Computed values

| Formula | Space group | Theory | Calculated Eg [eV] |
|---|---|---|---|
| LiGaSi | P6₃/mmc | HSE06 | 0.4 |
| TiHf | P4/mmm | PBEsol | 0.0 |
| Cd₄PbS₄Se | R3m | r²SCAN | 1.4 |
| Sc₂ZrS₄ | Cmmm | PBEsol | 0.0 |